* O(2×2)/Ru(0001) surface with hcp-site O at 1/4 ML coverage, N atom (bonded to 2 C and Sn; one of 2 alike) of intact adsorbed Sn(NMe2)4, coverage = 0.99/nm2: RPBE ΔSCF on r²SCAN+rVV10 geometries (remark: not checked against measurements; at best metastable, as a reacted form is lower; a bond of the surface opens) Fermi-referenced nitrogen 1s binding energy plus the adsorbate-free surface's work function, minus the 1s binding energy of nitrogen bonded to 2 C and Sn in gaseous Sn(NMe2)4 -1.18 eV
* Ga dangling bond (backed by three As) with added OH near the interface of Al2O3 on In0.5Ga0.5As(110), 0.8 Å into the In0.5Ga0.5As from interface 2, lower (110) face of In0.5Ga0.5As against Al2O3: HSE06 hybrid DFT (remark: one site in one model; the site was built around H, so may be tight; a lower structure may be missing; the passivant also bonds to other atoms; includes a wider rearrangement of the stack; not checked against measurements) dissociation energy into the defect plus a free OH radical (positive if bound), charge 0 conserved 5.23 eV, binding energy (positive if bound) relative to a free OH radical (Fermi level at the VBM of In0.5Ga0.5As) 4.01 eV, binding energy (positive if bound) relative to a free OH radical (Fermi level at mid-gap of In0.5Ga0.5As) 4.27 eV, binding energy (positive if bound) relative to a free OH radical (Fermi level at the CBM of In0.5Ga0.5As) 4.53 eV
* C54 TiSi2, Al_Ti defect: DFT (PBEsol) (remark: not checked against measurements) lowest eigenvalue of the elastic dipole tensor (positive for lattice expansion) -1.0 eV, P2, elastic dipole tensor eigenvalue with P1 ≤ P2 ≤ P3 (positive for expansion) 1.5 eV, largest eigenvalue of the defect force-dipole tensor (positive when the defect expands the lattice) 4.6 eV
* Si–N bond-breaking reaction of Si(NH2)3-N(SiH3)2 (a cluster representing silicon nitride) with HF and H3PO4 in water, with 3 extra water molecules treated explicitly, 1 mol L⁻¹ preassembled etchant, via an associative pathway: ωB97M-V/SMD//B3LYP-D4 (remark: this method missed its lab check) relative electronic energy of the pre-reactive complex (separated reactants set to zero) -73.9 kJ mol⁻¹, electronic energy of the first saddle point (Si–F bond formation) measured from the separated reactants -75.1 kJ mol⁻¹, electronic energy of the first intermediate (adduct) relative to the separated reactants -126.5 kJ mol⁻¹, ΔE(TS2, H transfer) relative to separated reactants -124.2 kJ mol⁻¹, ΔE_elec of INT2 (adduct) vs. separated reactants -158.5 kJ mol⁻¹, electronic energy of the third transition state relative to the separated reactants (Si-O forms and 2 H transfers) -123.6 kJ/mol
* WCl6 adsorbed on amorphous SiO2 with 4.1 OH per nm², coverage 0.69 per nm², intact: r²SCAN+rVV10 (remark: one small patch, and a learned potential made the glass; the surface is metastable, as it has a lower form) deformation energy of the surface 0.13 eV, E_def(adsorbate) 0.10 eV, interaction energy of the deformed adsorbate and surface -1.02 eV, change in nonlocal dispersion energy on adsorption -0.51 eV
* amorphous InGaZnO4, O atom (neighbours Ga at 1.80 Å (which has 4 O), Zn at 1.93 Å (4 O), In at 2.15 Å (4 O); 3.04 Å from the defect) at an O vacancy (charge +1; the missing O was bonded to 2 In, 1 Ga and 1 Zn; nearest metals In at 2.0 Å, Zn at 2.2 Å, Ga at 2.3 Å, In at 2.8 Å and Zn at 3.2 Å): HSE06 on r²SCAN geometries (remark: a learned potential made the glass; it may ionize in a larger cell; this form is never the stable one in HSE06) s-orbital spin population in the atom's PAW sphere 0.009 electrons, atomic p spin population (PAW sphere) 0.051 electrons
* free-standing θ-Al2O3(100) slab (C2/m) with 6 cation layers, indexing cell 11.8 × 2.9 × 5.6 Å, surface cell 2×1, NH3 coverage per face: 1 per 33 Å²: r²SCAN+rVV10 (remark: not checked against measurements; the lowest empty level may be a vacuum state; sensitive to the arrangement of H; the k-mesh can miss a band edge) χ (mean of both faces) 0.56 eV, computed energy band gap (counting any surface states) 3.88 eV
* a-Si3N4 with 4.3 NH2/nm² and 4.3 NH/nm², WF6 adsorbed on a full inhibitor layer of acetylacetone (enol) (bound by Hacac + NH2* → C5H7O2* + NH3; 3.4 per nm²), less one molecule per cell,, slab cell with a surface area of 1.16 nm²: r²SCAN+rVV10 (remark: not checked against measurements; one patch of a glass that a learned potential made; the slab has a lower form) adsorption energy of the intact molecule, negative when bound -0.47 eV
* niobium-doped 2H-MoSe2 (P63/mmc) at a doping level of 6.7×10²⁰ atoms/cm³ (4.17% Mo-site substitution), layered crystal in bulk form, ordered neutral dopants, lattice vectors from the r2SCAN+rVV10-relaxed undoped crystal: r²SCAN on r²SCAN+rVV10 geometries (remark: not checked against measurements) Δ(E_VBM − EF) on switching on spin-orbit coupling for the pristine host in the rigid-band approximation (RBA) at the same p-type carrier density 0.000 eV
* amorphous HfO2 with 6.7 OH per 100 Å² of surface, (cyclopentadienyl)tris(dimethylamido)hafnium adsorbed on a full inhibitor layer of ethanol (bound by EtOH + OH* → C2H5O* + H2O; 5.9 per nm²), less one molecule per cell,, slab cell with a surface area of 1.19 nm²: transition-state theory on optB88-vdW//r²SCAN+rVV10 (remark: not checked against measurements; one patch of a glass that a learned potential made; with estimated vibrations) Arrhenius activation energy of molecular desorption at 250 °C 1.09 eV, log10 of the rate coefficient for molecular desorption in s⁻¹ at 150 °C 6.1, log10 of the rate coefficient for molecular desorption in s⁻¹ at 250 °C 8.6, log10 of the rate coefficient for molecular desorption in s⁻¹ at 350 °C 10.3
* the gas-phase dissociation InMe(NHtBu) → InMe + NHtBu: B2GP-PLYP-D3(BJ)//ωB97X-D3(BJ) (remark: not checked against measurements) BDE at 0 K 1.39 eV
* clean Cu(111), reaction Ta(NMe2)5 → C10H29N5Ta* + H* (by C-H scission; Ta(NMe2)5 = pentakis(dimethylamido)tantalum) at a full inhibitor layer of acetylacetone (enol) (bound by Hacac → C5H7O2* + ½ H2; 2.7 per nm²), less one molecule per cell,, slab cell with a surface area of 1.48 nm²: rev-vdW-DF2//r²SCAN+rVV10 (remark: not checked against measurements; a product has no bond to the surface, and might desorb; the inhibitors move aside, over an unknown barrier) reaction energy before product desorption, relative to the separated reactants -0.38 eV